Task: estimate the r²SCAN+D3(BJ) result for triclinic C10H6N2O4 [P-1, no. 2] (under 4.5 GPa) (remark: without LO-TO splitting).
Answer: highest phonon wavenumber at q = 0 (without LO–TO splitting) 3316 cm-1

Q: What does PET-OMat-S (machine-learned potential) give for monoclinic Gd2BaS3 [C2/m, no. 12]?
A: The cell volume per atom is 25.1 Å³ per atom.

Task: estimate the DFT (r2SCAN) result for tetragonal GeTiO3 [P4mm, no. 99].
Answer: median ħω of optical transitions 6.686 eV

Task: estimate the PET-OMat-S (machine-learned potential) result for hexagonal Sn2Ti3Zr3Si [P-62m, no. 189] (remark: without LO-TO splitting).
Answer: highest phonon wavenumber at q = 0 (without LO–TO splitting) 421 cm-1

Q: What does DFT-PBEsol give for trigonal Al2In4SbAs5 [P3m1, no. 156]?
A: The formation energy per atom is -0.19 eV atom⁻¹.

Task: estimate the DFT-PBEsol result for TaNbSe8 [P422].
Answer: N(E) within ~0.2 eV of E_F 0.258 states/eV per atom

Q: What does DFT-PBEsol give for TbPdAl5 [P4/mmm]?
A: The formation energy per atom is -0.56 eV atom⁻¹.

Task: estimate the PBEsol+DMFT result for tetragonal Ga4Fe5Mn [P4/mmm, no. 123].
Answer: largest long-lived d-shell local moment in the paramagnetic state 2.152 μ_B and highest instantaneous on-site magnetic moment of the d electrons 2.725 μ_B

Task: estimate the HISS result for monoclinic C2As2F12N2Te4 [P21/c, no. 14] (remark: doubtful).
Answer: electron effective mass m* 3.32 mₑ

Task: estimate the DFT-PBEsol result for Cd3HgSTe3 [R3m].
Answer: theoretical density 7.864 g/cc, average distance from each atom to its closest neighbor 2.902 angstrom, length of lattice vector a 4.115 angstrom, c-axis lattice parameter 41.15 angstrom and avg. NN distance at the Cd site (6 neighbors) 2.913 angstrom

Task: estimate the DFT-PBEsol result for Ca8Pd5AuZn2 [Fmm2] (Fmm2 order with 33% unlike pairs).
Answer: N(E) within ~0.4 eV of E_F 0.452 states/eV per atom

Q: What does DFT-PBEsol give for zinc-blende InSb [F-43m] (-1.6% biaxial strain in the (110) plane)?
A: The strain energy E_s is 5.341 meV per atom and the mean in-plane stress (negative in compression) is -1.365 GPa.

Task: estimate the PBEsol+DMFT result for tetragonal Co4FeV3 [I4/mmm, no. 139] (under 5 GPa).
Answer: largest long-lived d-shell local moment in the paramagnetic state 0.684 μ_B, highest instantaneous on-site magnetic moment of the d electrons 1.896 μ_B and quasiparticle mass renormalisation 1.555

Task: estimate the DFT (r2SCAN) result for YAgSSe [P21] (at 8 GPa).
Answer: reciprocal of the direction-averaged inverse hole effective mass 0.481 mₑ

Task: estimate the DFT (r2SCAN) result for tetragonal GaAu2Ti [P4/mmm, no. 123].
Answer: N(E) within ~0.2 eV of E_F 0.525 states/eV per atom, average v_F 5.843 10⁵ m/s, DOS spin polarization near E_F 7.12 % and maximum atom-resolved spin moment 0.866 μ_B

Q: What does DFT-PBEsol give for monoclinic AgRhP2O8 [C2/m, no. 12] (+3% (001) biaxial strain, out-of-plane dimension fixed)?
A: The total magnetic moment per atom is 0.00 μB per atom.

Task: estimate the PET-OMat-S (machine-learned potential) result for orthorhombic IrB2 [Pmmn, no. 59].
Answer: bulk modulus B 265 GPa

Q: What does hybrid DFT (HSE06) give for Au2Pd3NiIn2 [Amm2]?
A: The N(E) within ~0.2 eV of E_F is 0.271 states/eV per atom.

Task: estimate the revTPSS result for Hf4RuAg3 [P4/mmm].
Answer: N(E) within ~0.2 eV of E_F 0.897 states/eV per atom

Q: What does MACE-MPA-0+D3(BJ) (machine-learned potential) give for Mg8TiSi3Se16 [Pm]?
A: The cell volume per atom is 23.0 Å³ per atom.

Task: estimate the DFT (r2SCAN) result for orthorhombic AgFr4Br3 [Cmmm, no. 65] (remark: doubtful).
Answer: reciprocal of the direction-averaged inverse hole effective mass 1.664 mₑ

Task: estimate the DFT (r2SCAN) result for Mn4FePtCo4 [P4mm].
Answer: cell volume per atom 12.1 Å³ per atom

Task: estimate the DFT (r2SCAN) result for Rb2GeH5F [I4mm] (on the lattice of Rb2SiH5F).
Answer: elastic stiffness c33 27.42 GPa, elastic stiffness c44 10.71 GPa, ν_VRH 0.299, longitudinal sound speed in the polycrystalline material 3.257 km/s, transverse sound velocity v_t of the polycrystalline aggregate 1.744 km/s and Debye characteristic temperature from elastic data 234.1 K

Q: What does rVV10 give for monoclinic SnTa2Te6 [C2/m, no. 12]?
A: The formation energy per atom is -0.21 eV atom⁻¹.